DFT-HSE06 run on intermetallic TiIr2Ga (I4/mmm), (100) slab, 6.1 Å thick film finished: density of states within about 0.2 eV of the Fermi level = 0.634 states/eV per atom
DFT-HSE06 run on intermetallic MgZr (P4/nmm), (100) slab, 9.2 Å thick film finished: density of states within about 0.2 eV of the Fermi level = 0.754 states/eV per atom
HSEsol run on intermetallic Pd2Bi (P-62m) finished: density of states within about 0.2 eV of the Fermi level = 0.473 states/eV per atom
DFT (LDA) run on TaTe2 (P-6m2), sheet, 1 layer finished: density of states within about 0.2 eV of the Fermi level = 0.949 states/eV per atom